First-principles data

When ferroelectric NbLiO3 (R3c) (+1.5% biaxial strain in the (0001) plane, other dimensions held) is calculated with PBE (remark: doubtful), the effective mass of electrons is 1.14 m_e. We ran r²SCAN on orthorhombic Hf2LaKO6 (Pmm2) (remark: doubtful) and found that its effective mass of electrons is 0.73 m_e. When orthorhombic SnPbOBr2 (Immm) is calculated with PBEsol, the effective mass of electrons is 0.35 m_e. When a two-dimensional (2D) nanosheet of GeScSbTe4 is calculated with LDA, the effective mass of electrons is 0.45 m_e. When monoclinic Zr3Hf2O10 (C2/m) is calculated with LAK, the effective mass of electrons is 0.97 m_e. We ran GFN1-xTB (tight binding) on HfTi3O8 (C222) (at 12 GPa) (remark: doubtful) and found that its effective mass of electrons is 0.98 m_e. When Sc2InN3 (P-3m1) (-2% biaxial strain in the (10-10) plane) is calculated with r²SCAN (remark: doubtful), the effective mass of electrons is 0.55 m_e. When tetragonal SnZrSr2O6 (I4/m) (+1.5% biaxial strain in the (100) plane) is calculated with PBEsol (remark: doubtful), the effective mass of electrons is 0.50 m_e.